At the r²SCAN level, Co2IrPd2 [I4/mmm] shows a calculated density of 12.90 g/cm^3, an energy relative to competing phases of 36 meV per atom, an atomization energy per atom of 4.93 eV atom⁻¹ and a Fermi-level density of states of 0.79 per eV per atom.

According to r²SCAN, Ca₄U₂O₉ [Cc] has a largest local moment of 0.88 Bohr magnetons, a magnetization of 0.00 T and a min(E_non-FM) − EFM of -3 meV per magnetic atom.